First-principles data

At the DFT-r2SCAN level, 2H-SiC (space group P63mc) (started as wurtzite) shows an energy relative to the R3m structure of 4.13 meV/atom.